Calculated properties

| compound | space group | system | method | remark | result |
|---|---|---|---|---|---|
| alpha-aluminum oxide | - | N–Cu defect pair (N_O–Cu_i), charge +2, spin 1, about C1 symmetry, nucleus: Cu with 5 O at 1.93 to 2.01 Å, 1 N at 1.94 Å and 2 Al at 2.26 to 2.28 Å, part of the defect and with the most spin | HSE06 hybrid DFT | not checked against measurements | ⁶³Cu quadrupole coupling constant C_Q 68.1 MHz; quadrupolar asymmetry parameter η_Q 0.06 |
| reaction AlH(CH3)2* → Al(CH3)2* + H* on Al-terminated γ-TiAl(110) precovered with 8.8 Cl per nm² | - | A = 1.37 nm² | rev-vdW-DF2 | this method puts whole depositions too far uphill; the surface itself rearranges; the layer rearranges into a lower form than its reference; it may split as it lands; an adsorbed state may be short-lived; the layer has a lower arrangement that the search missed; the search may have missed a lower arrangement of the layer; may include a further rebuilding of the surface; the layer is metastable | reaction energy relative to isolated adsorbed species, without coadsorbate interactions -0.14 eV |
| bare Si0.5Ge0.5(100) slab with surface dimers buckled in a p(2 × 2) pattern | - | reacted AlMe2Cl (split into CH3AlCl (on Ge and Si) and CH3 (on Si)), areal coverage of 0.82 per square nanometer | r²SCAN on r²SCAN+rVV10 geometries | one random arrangement of the alloy; other products may be lower | vacuum level with the adsorbate relative to that of the adsorbate-free surface -0.59 eV |
| amorphous InGaZnO4 | - | reaction In-O + H2S → In-SH + H-O of one molecule with one In-O bond, at one 2.23 Å bond picked for a low transition state, with the attacked In bonded to 6 O, and the leaving O to 1 Ga, 2 Zn and 1 In at angles of 95°, 123° and 126° to the bond, before the molecule comes | r²SCAN+rVV10 | a learned potential made the glass | Bader atomic charge Q of the attacked indium centre 1.93 e; net atomic charge of the leaving O from Bader analysis -1.30 e |
| single Al adatom at a B-type step on Al(111) with Ni in every other edge site | - | - | transition-state theory on RPBE with r²SCAN+rVV10's prefactor | the same calculation in r2SCAN+rVV10 missed its lab check on barriers; the adatom is metastable, as it's lower once it enters or rearranges the surface; probably depends on the cell's size; the clean slab's structure differs between functionals; the added element's arrangement is assumed; only a scale, as the barrier is under 3 kT | exchange-mediated step-descent rate per path, 400 °C 2.4e+11 s⁻¹ |
| rutile titanium dioxide | P4_2/mnm | Cr substituting for Ti, total spin moment of 0 μB in the +2 charge state and 1 μB in the +1 charge state | r2SCAN meta-GGA | a lower electronic state was found; depends on the cell's size; such barriers missed their lab check, and real ones can be far lower | Marcus barrier height for electron trapping at the defect with charge +2 0.26 eV |
| amorphous In-Ga oxide (In:Ga = 3:1) | - | H atom (neighbours Ga at 1.65 Å (which has 3 O), In at 1.93 Å (4 O); nearest O at 2.46 and 2.48 Å) at an O vacancy with one H 3.7 Å away (charge -1; as H on metal; the missing O was bonded to 2 In and 1 Ga; the metals nearest to the vacant site are In at 2.0 Å, In at 2.0 Å, In at 3.4 Å, In at 3.4 Å and In at 3.5 Å) | LAK on r²SCAN geometries | such values missed their lab check, which had only other elements; a learned potential made the glass; metals trap two of the electrons, and in HSE06 such forms are almost never as stable as charge +1 | ²H NMR quadrupolar coupling parameter C_Q 0.083 MHz; η_Q 0.12 |
| a-InGaZnO (In:Ga:Zn = 1:4:1) | - | O atom (bonded to 3 Ga; 3.65 Å from the defect) (the higher in coupling of 2 such) at an O vacancy holding two H (charge +2; as one H on metal and a hydroxyl; the missing O was bonded to 2 Ga and 1 Zn; nearest metals Ga at 1.9 Å, Ga at 2.2 Å, Zn at 2.6 Å, Ga at 3.0 Å and Ga at 3.6 Å) | HSE06 on r²SCAN geometries | such values missed their lab check; a learned potential made the glass | NQCC C_Q for ¹⁷O 6.42 MHz |